AuSrGe3 in I4mm, No. 107 / rSCAN (remark: doubtful: it includes the strain energy of another functional's geometry) / ΔEf: -0.40 eV per atom
Ag2CdTiS2Te2 in Fmm2 / HSE06 / ΔEf: -0.59 eV per atom